Simulation summary

ordered In0.25Al0.75As0.5Sb0.5 [#8] was studied in PET-OMat-S (machine-learned potential), where its Debye temperature from elastic constants equals 277.3 K.
AgAuCuSn [#11] was studied in DFT-PBEsol, where its Debye temperature from elastic constants equals 177.3 K.
ScGa11Ge6O30 [#1] was studied in DFT-r2SCAN, where its Debye temperature from elastic constants equals 534.9 K.
WRu2Ni2 [#42] was studied in DFT-PBEsol, where its Debye temperature from elastic constants equals 423.2 K.
YPdAuZn5 [#12] was studied in PET-MAD-S 1.6 (machine-learned potential), where its Debye temperature from elastic constants equals 200.1 K.
Within DFT-PBEsol, Ti2MoFe [#123] is found to have a Debye temperature from elastic constants of 421.5 K.
Within DFT-PBEsol, K4Cu2SbBi [#38] is found to have a Debye temperature from elastic constants of 154.8 K.
Within DFT-PBEsol, Sc2PtPdGa4 [#38] is found to have a Debye temperature from elastic constants of 335.4 K.
Within DFT-r2SCAN, Sr2Cu2Zn [#12] is found to have a Debye temperature from elastic constants of 209.4 K.
Within MACE-MPA-0 (machine-learned potential), Mg2Au3Ag2Hg2 [#8] is found to have a Debye temperature from elastic constants of 156.5 K.
Within DFT-PBEsol, SrCuCo2F8 [Cmmm] is found to have a Debye temperature from elastic constants of 320.4 K.
ScTiNi2 [#123] was studied in DFT-PBEsol, where its Debye temperature from elastic constants equals 369.5 K.
MoW2Pt12 [I4/m] was studied in PET-MAD-S 1.6 (machine-learned potential), where its Debye temperature from elastic constants equals 311.3 K.
Within DFT-r2SCAN, Ta2RhCo [#47] is found to have a Debye temperature from elastic constants of 249.2 K.
Within PET-OMat-S (machine-learned potential), Sc4BiTe2Se [I4/mmm] is found to have a Debye temperature from elastic constants of 244.7 K.
Within SevenNet-l3i5 (machine-learned potential), Zr3Pd3GeSi2 [#44] is found to have a Debye temperature from elastic constants of 271.4 K.
VWO5 [#15] was studied in PET-OMat-S (machine-learned potential), where its Debye temperature from elastic constants equals 349.4 K.
Sc6O5 [C2/m] was studied in SevenNet-l3i5 (machine-learned potential), where its Debye temperature from elastic constants equals 574.0 K.
Within MACE-MPA-0 (machine-learned potential), MgCdCoAs2O8 [#1] is found to have a Debye temperature from elastic constants of 360.8 K.
Within SevenNet-0 (machine-learned potential), Zr4Te3Se [Pm] is found to have a Debye temperature from elastic constants of 257.9 K.
MgSc3Zn [#63] was studied in DFT-PBEsol, where its Debye temperature from elastic constants equals 385.2 K.
Within DFT-PBEsol, LiFeTi2O6 [R3] (remark: not the ground state) is found to have a Debye temperature from elastic constants of 636.7 K.
Within DFT-PBEsol, Ti3CoSi2 [Pnnm] is found to have a Debye temperature from elastic constants of 610.4 K.
Within DFT-PBEsol, Sc2InS [#160] is found to have a Debye temperature from elastic constants of 378.5 K.